Simulation summary

YMn7O12 (space group Im-3); r2SCAN+U; calculated density 5.38 g/cm3; E_compound − E_competing phases 49 meV/atom; total density of states (TDOS) at E_F 0.15 per eV per atom
Tl4HfTe4 (space group R-3); r2SCAN+rVV10; calculated density 8.53 g/cm3; E_compound − E_competing phases -7 meV/atom; atomization energy per atom 3.47 eV atom⁻¹
NbCuSi (space group P4/nmm); r2SCAN; calculated density 7.33 g/cm3; E_compound − E_competing phases -31 meV/atom; atomization energy per atom 5.52 eV atom⁻¹; total density of states (TDOS) at E_F 0.15 per eV per atom
LaZrTa3O11 (space group P6322); r2SCAN; calculated density 7.30 g/cm3; E_compound − E_competing phases 3 meV/atom; atomization energy per atom 7.44 eV atom⁻¹
CsDyO2 (space group P6_3/mmc); r2SCAN+rVV10; calculated density 7.47 g/cm3; E_compound − E_competing phases -54 meV/atom
NaYMnWO6 (space group P21); r2SCAN; calculated density 6.29 g/cm3; E_compound − E_competing phases -8 meV/atom; atomization energy per atom 6.05 eV atom⁻¹
cubic perovskite CaNbO3 (space group Pm-3m); r2SCAN; calculated density 4.71 g/cm3; E_compound − E_competing phases 152 meV/atom; atomization energy per atom 6.38 eV atom⁻¹; total density of states (TDOS) at E_F 0.24 per eV per atom
Y3Ni6Ga2 (space group Im-3m); r2SCAN; calculated density 7.27 g/cm3; E_compound − E_competing phases -12 meV/atom; atomization energy per atom 4.70 eV atom⁻¹; total density of states (TDOS) at E_F 0.64 per eV per atom
V3MoO6 (space group R3); r2SCAN+U; calculated density 5.40 g/cm3; E_compound − E_competing phases 14 meV/atom
Y3InN (space group Pm-3m); r2SCAN; calculated density 5.90 g/cm3; E_compound − E_competing phases -97 meV/atom; atomization energy per atom 5.09 eV atom⁻¹; total density of states (TDOS) at E_F 0.40 per eV per atom
NdRhIn2 (space group Cmcm); PBEsol; calculated density 9.03 g/cm3; E_compound − E_competing phases -19 meV/atom; total density of states (TDOS) at E_F 0.57 per eV per atom
Co3In2O8 (space group C2/m); r2SCAN; calculated density 6.58 g/cm3; E_compound − E_competing phases 7 meV/atom; atomization energy per atom 4.68 eV atom⁻¹; total density of states (TDOS) at E_F 0.25 per eV per atom
NdCo9Ga4 (space group I4/mcm); r2SCAN; calculated density 8.46 g/cm3; E_compound − E_competing phases 56 meV/atom; total density of states (TDOS) at E_F 0.84 per eV per atom
AgCdGaS3 (space group Cm); r2SCAN+rVV10; calculated density 4.75 g/cm3; E_compound − E_competing phases 30 meV/atom; atomization energy per atom 3.44 eV atom⁻¹
SmNpO4 (space group R-3m); r2SCAN; calculated density 9.50 g/cm3; E_compound − E_competing phases -61 meV/atom
TaCo3 (space group R-3m); PBEsol; calculated density 12.86 g/cm3; E_compound − E_competing phases -82 meV/atom; total density of states (TDOS) at E_F 0.83 per eV per atom [observed: TaCo3 (α, Cu3Au type, Pm-3m): density 12.25 g/cm³ (X-ray density, metastable phase, X-ray diffraction)]
Ti6MoCo5 (space group P4/mmm); r2SCAN; calculated density 6.82 g/cm3; E_compound − E_competing phases 22 meV/atom; atomization energy per atom 5.12 eV atom⁻¹; total density of states (TDOS) at E_F 0.67 per eV per atom
Sr6HfO8 (space group Fm-3m); r2SCAN+rVV10; calculated density 5.37 g/cm3; E_compound − E_competing phases 36 meV/atom; atomization energy per atom 5.97 eV atom⁻¹
Sc6Sb5Te (space group C2/m); r2SCAN; calculated density 5.47 g/cm3; E_compound − E_competing phases -3 meV/atom; atomization energy per atom 4.44 eV atom⁻¹; total density of states (TDOS) at E_F 0.23 per eV per atom
NdNi2Bi2 (space group P4/nmm); r2SCAN; calculated density 10.46 g/cm3; E_compound − E_competing phases 131 meV/atom; total density of states (TDOS) at E_F 0.43 per eV per atom
Sc3OsC4 (space group Immm); r2SCAN; calculated density 6.72 g/cm3; E_compound − E_competing phases 1 meV/atom; atomization energy per atom 6.87 eV atom⁻¹; total density of states (TDOS) at E_F 0.28 per eV per atom
Fe3Al2B2 (space group Cmmm); r2SCAN; calculated density 5.77 g/cm3; E_compound − E_competing phases 29 meV/atom; atomization energy per atom 5.06 eV atom⁻¹; total density of states (TDOS) at E_F 0.34 per eV per atom
Sb2TeSe2 (space group R-3m); r2SCAN+rVV10; calculated density 6.04 g/cm3; atomization energy per atom 2.93 eV atom⁻¹
Li2Mg3Cl8 (space group R-3m); r2SCAN; calculated density 2.18 g/cm3; E_compound − E_competing phases 24 meV/atom; atomization energy per atom 3.55 eV atom⁻¹
alpha-Mg2SiO4; r2SCAN+rVV10; calculated density 3.26 g/cm3; E_compound − E_competing phases -24 meV/atom; atomization energy per atom 5.96 eV atom⁻¹ [observed: density 3.21 g/cm³ (olivine)]
Ti8C3N4 (space group C2/m); r2SCAN; calculated density 5.08 g/cm3; E_compound − E_competing phases 26 meV/atom; atomization energy per atom 6.80 eV atom⁻¹; total density of states (TDOS) at E_F 0.26 per eV per atom
HfCd (space group P4/nmm); optB86b-vdW; calculated density 11.51 g/cm3; E_compound − E_competing phases -11 meV/atom; total density of states (TDOS) at E_F 0.62 per eV per atom
inverse perovskite LiBaH3; r2SCAN; calculated density 3.82 g/cm3; E_compound − E_competing phases -58 meV/atom; atomization energy per atom 2.75 eV atom⁻¹ [observed: density 3.756 g/cm³ (perovskite, X-ray powder diffraction)]
MnRu3Si8 (space group P4/mmm); r2SCAN; calculated density 5.80 g/cm3; E_compound − E_competing phases 135 meV/atom; atomization energy per atom 5.30 eV atom⁻¹; total density of states (TDOS) at E_F 0.22 per eV per atom
half-Heusler ThRhSb; r2SCAN+rVV10; calculated density 10.18 g/cm3; E_compound − E_competing phases -100 meV/atom; atomization energy per atom 6.15 eV atom⁻¹
SiC4H8Br4 (space group P-42_1c); r2SCAN; calculated density 2.50 g/cm3; E_compound − E_competing phases 275 meV/atom; atomization energy per atom 3.63 eV atom⁻¹
Ti4As3 (space group I-43d); r2SCAN; calculated density 6.15 g/cm3; E_compound − E_competing phases 39 meV/atom; atomization energy per atom 4.90 eV atom⁻¹; total density of states (TDOS) at E_F 0.84 per eV per atom